First-principles data

crystal	symmetry	functional	volume per atom [A^3/atom]
Y₂Cr₃Al	R-3m, #166	PET-OMat-S (machine-learned potential)	18.6
Ca₃FeO	Pm-3m, #221	r²SCAN-L	21.8
La₃PdSn₃Ge₂	P-62m, #189	GGA-PBEsol	24.6
TaW8	I4/mmm	SevenNet-0 (machine-learned potential)	16.4